Simulation summary

| Formula | System | Method | Remark | Result |
|---|---|---|---|---|
| ordinary silicon-silicon bond near the boundary between nitridated SiO2 and the Si(001) surface | 1.2 Å into the Si from interface 1, total charge 0, reaction: Si-Si + NH3 → Si-NH2 + H-Si | r²SCAN+rVV10 | one path at one site in one model; not checked against measurements | initial-state energy, E_IS, with the lone neutral site and NH3 in the gas phase as the energy zero -0.31 eV; E_TS − E(site⁰) − E(NH3, gas) 1.77 eV; energy of the reaction-path end point relative to the neutral site and NH3 at infinite separation 0.36 eV |
| a regular Ga-O bond near the interface of amorphous HfO2 on amorphous InGa3Zn2O8 | 2.2 Å into the amorphous InGa3Zn2O8 from interface 1, total charge 0, reaction: Ga-O + NH3 → Ga-NH2 + H-O | HISS | one path at one site in one model; an end point may not be fully relaxed; not checked against measurements | initial-state energy, E_IS, with the lone neutral site and NH3 in the gas phase as the energy zero 0.32 eV |
| host Zn-O bond close to the interface of an amorphous SiO2 film on amorphous InGaZnO4 | 0.6 Å into the amorphous SiO2 from interface 1, total charge 0, reaction: among the atoms of Zn-O + NH3, a step that breaks In-O, In-O, Zn-O, Zn-O, Zn-O, Si-N and N-H and forms In-O, Zn-N, Zn-O, Zn-N and O-H | HSE | one path at one site in one model; may include a change elsewhere in the stack; not checked against measurements | initial-state energy, E_IS, with the lone neutral site and NH3 in the gas phase as the energy zero -0.48 eV; energy of the reaction-path end point relative to the neutral site and NH3 at infinite separation 1.95 eV |
| ordinary Si–Si bond in the vicinity of the Si(001)/Si4O5N2 interface | 1.0 Å into the Si from interface 1, total charge 0, reaction: Si-Si + NH3 → Si-NH2 + H-Si | HSE | one path at one site in one model; not checked against measurements | initial-state energy, E_IS, with the lone neutral site and NH3 in the gas phase as the energy zero 0.00 eV; E_TS − E(site⁰) − E(NH3, gas) 2.41 eV; energy of the reaction-path end point relative to the neutral site and NH3 at infinite separation 0.74 eV |